## ilmenite-type LiNbO3 [R-3], Zn substituting for Li, 1 in 8
GGA-PBEsol results
substitutional energy: 3.01 eV

## In2AlAs3 [P3m1], As-site Si (site 5 of 6), 1 in 24
PET-OMat-S (machine-learned potential) results
substitutional energy: 1.31 eV

## C15 ZrZn2 [Fd-3m], Zn-site Cd, 1 in 16
GGA-PBEsol results
substitutional energy: 0.57 eV

## tetragonal rutile SnO2, Sn-site Bi, under +3% of biaxial strain in the (001) plane, 1 in 8
WC results
substitutional energy: 2.44 eV

## TiTaSi4 [F222], Ga substituting for Si (10-fold site), 1 in 24
PET-OMAD-S (machine-learned potential) results
substitutional energy: 0.48 eV

## Ag [Fm-3m], Mn substituting for Ag, 1 in 27
GGA-PBEsol results
remark: doubtful: it includes the strain energy of another functional's geometry
substitutional energy: 0.73 eV

## Hg3SeTe2 [I-4m2], Se-site S, 1 in 5
GGA-PBEsol results
substitutional energy: 0.12 eV

## Pb4S3Se [R-3m], S-site As (site 2 of 2), 1 in 12
revPBE results
remark: doubtful: it includes the strain energy of another functional's geometry
substitutional energy: 1.58 eV